Task: estimate the r2SCAN+SOC result for the Ga2PAs(010) surface (P2_1/m) (13.7 Å thick layer) (remark: doubtful: it includes the strain energy of another functional's geometry).
Answer: surface energy 0.84 J/m²